First-principles data

Compound, Space group, Method, Band gap with spin-orbit coupling in HSE06 [eV], Spin splitting at the valence edge in HSE06 [meV], Rashba coefficient of the valence edge in HSE06 [eV Å], Share of the valence edge's spins on one axis in HSE06 [%], Overall share of the valence edge's spins on one axis in HSE06 [%], Spin splitting at the conduction edge in HSE06 [meV]
orthorhombic Cd2IBr3, "Pmn21, no. 31", HSE06 with spin-orbit coupling, 2.54, 94, 1.07, 100, 100, 2